Within r2SCAN, neutral V_Cs (18-fold site) in cesium copper tribromide (space group C222₁, #20) (40-atom cell, from the pure elements) is found to have a defect formation energy of 4.84 eV.

Neutral V_Ta in Ta₂Ru₃In (space group P4/mmm, #123) (24-atom cell, from the pure elements) was studied in r2SCAN+SOC, where its defect formation energy equals 1.72 eV.

Within PBEsol+D3(BJ), InGa₅N₆ (space group C2, #5) is found to have a calculated band gap of 1.28 eV.

Pd₂CuIn₄(10-11) surface (space group R-3m, #166) (10.9 Å film) was studied in vdW-DF3-opt2, where its work function equals 4.20 eV.